Simulation summary

Al3As2P (I-4m2)
functional: r2SCAN meta-GGA
volume per atom: 22.1 A^3/atom

Ga2InN4Y (R3m)
functional: PET-MAD-S 1.6 (machine-learned potential)
E_f: -0.49 eV atom⁻¹

F7K3Mn (P4/mbm)
functional: PBE+U
maximum local spin moment: 2.960 μB

BaHF (F-43m)
functional: DFT (PBEsol)
ε_s: 9.1